Computed values

FeCoPd in I4mm, (100) surface, 7.2 Å film by PBE → E_surf 1.88 J/m2
rhombohedral RuCo3GeSi3 in No. 146 by PBE → a-axis lattice constant 6.422 Å, unit cell dimension c 8.023 Å
trigonal ZrTi2N3 in No. 164, Va_N× (next to 3 Ti and 3 Zr), 24-atom supercell, referenced to the pure elements by r2SCAN → energy of formation 3.38 eV
monoclinic Ge2NPO in No. 9, (010) facet, 9.3 Å thin film by MACE-MPA-0 (machine-learned potential) → E_surf 0.69 J/m2
monoclinic ordered Hf0.8Zr0.2S2 in No. 12 by PBE+D3(BJ) → mean layer spacing 5.748 Å
β-Si3N4, S_N (site 2 of 2), 1 of 24 replaced by PBE+D3(BJ) (remark: doubtful: it includes the strain energy of another functional's geometry) → substitution energy E_sub 5.52 eV
tetragonal NiCuAl2 in No. 123, (110) facet, 8.2 Å thin film by PBEsol → WF 4.79 eV
rhombohedral PtCoO2 in No. 166, (11-20) facet, 4.2 Å thin film by r2SCAN+rVV10 (remark: doubtful: it includes the strain energy of another functional's geometry) → E_surf 2.38 J/m2
Li2Mo6P3Cl3 in Pm, neutral Mo vacancy (site 2 of 6), 28-atom cell, from the pure elements by PBEsol (remark: doubtful: it includes the strain energy of another functional's geometry) → energy of formation 1.06 eV
orthorhombic Co6Fe4NiPt in No. 42 by PW91 (remark: doubtful: it includes the strain energy of another functional's geometry) → E_mix (ref. Co3Fe2Ni and Co3Fe2Pt, both Pmm2) -2.572 meV/atom
monoclinic Mg3ZnCd2Te6 in No. 8, (010) facet, 6.8 Å thin film by r2SCAN → E_surf 0.36 J/m2
Zn2SSe in R3m, (11-20) surface, 5.8 Å film by LDA → ionization potential 5.86 eV
rhombohedral Ag in No. 166, (11-20) facet, 7.1 Å thin film by PBEsol → calculated E_gap 0.00 eV; vs observed: bulk Ag (Fm-3m): band gap = 0 eV (a metal, no gap)
trigonal ScAlSe3 in No. 156, Sn_Al, 1 of 7 replaced by r2SCAN+D3(BJ) → total magnetization of the cell 0.997 μB, maximum site-projected spin moment 0.172 μB
monoclinic NiCu2 in No. 12, (100) facet, 11.4 Å thin film by LDA (remark: doubtful: it includes the strain energy of another functional's geometry) → E_surf 2.93 J/m2
trigonal Nb2Mo2Se6TeS in No. 156 by SevenNet-l3i5 (machine-learned potential) (remark: doubtful: it includes the strain energy of another functional's geometry) → ΔH_f -0.68 eV atom⁻¹